crystal & symmetry & system & functional & distance from the Pt atom to its nearest neighbour, O (charge +2) [Å] & displacement of the Pt atom from the lattice site (charge +2) [Å] & distance from the Pt atom to its nearest neighbour, O (charge +1) [Å] & displacement of the Pt atom from the lattice site (charge +1) [Å] & distance from the Pt atom to its nearest neighbour, O (charge 0) [Å] & displacement of the Pt atom from the lattice site (charge 0) [Å] \\
\hline
HfSiO₄ & I4₁/amd & Pt replacing Hf & DD-RSH-CAM & 1.92 & 0.48 & 1.94 & 0.47 & 1.94 & 0.48 \\